First-principles data

Compound, Symmetry, Functional, Ni–In nearest-neighbor distance [Å], Smallest indium–indium separation d_min [Å], Ca–In nearest-neighbor distance [Å]
Ca4Ni3In16, P4/mmm, r2SCAN meta-GGA, 2.55, 2.90, 3.27